DFT results

r2SCAN+rVV10 run on a-SiC:H with 42 at.% H (modeled as Si40C44H60), reaction Si-CH3 + H2S → Si-SH + CH4 of one molecule with one Si-CH3 bond, typical site, 1.88 Å Si–C bond between the attacked Si (bonded to 4 C) and the leaving C (bonded to 3 H and 1 Si, at 106°, 108° and 120° to the bond), encounter complex before reaction (remark: the glass is a bond-switching model) finished: distance between the attacked Si and the leaving C = 1.89 Å, r(Si_attacked–S_molecule) = 3.69 Å, distance between the attacking molecule's sulfur and the transferring hydrogen = 1.34 Å, distance d(C–H) between the leaving and transferred atoms = 3.00 Å